Simulation summary

clean Ru(0001) compared with amorphous HfO2 with an OH density of 6.7 nm⁻², initial uptake of (1-ethyl-1,4-cyclohexadiene)(ethylbenzene)ruthenium with no inhibitor, precursor pressure at the surface 10 Pa by transition-state theory on optB88-vdW//r2SCAN+rVV10 (no better than guessing on published processes) (remark: r2SCAN+rVV10 missed its lab check on sticking probabilities; first steps on ideal surfaces, not a film's selectivity; one patch of a glass that a learned potential made; the limits are for a further step that takes 1 s or no time; this approach missed its lab check on selectivity; uptake on HfO2 may be too low; uptake on Ru(0001) may be too high) -> lower bound on the orders of magnitude by which uptake is faster on Ru(0001) than on HfO2 at 150 °C 0.0, lower bound on the orders of magnitude by which uptake is faster on Ru(0001) than on HfO2 at 250 °C 6.0, lower bound on the orders of magnitude by which uptake is faster on Ru(0001) than on HfO2 at 350 °C 6.1, upper limit of log10 of the uptake rate on Ru(0001) over that on HfO2 at 150 °C 9.1, upper limit of log10 of the uptake rate on Ru(0001) over that on HfO2 at 250 °C 11.2, upper limit of log10 of the uptake rate on Ru(0001) over that on HfO2 at 350 °C 12.7